First-principles data

| formula | system | method | remark | integral reaction energy at this coverage, averaged from zero coverage [eV] |
|---|---|---|---|---|
| rearranged, initially bare monoclinic HfO2(001) surface in which 8.5 O atoms per nm² have each been replaced by 2 F | reaction O(surface) + F2(g) → 2 F(surface) + 1/2 O2(g), 1.05 nm² cell | rev-vdW-DF2//r²SCAN+rVV10 | not checked against measurements; a rebuilt layer, which a real surface needn't reach | -4.87 |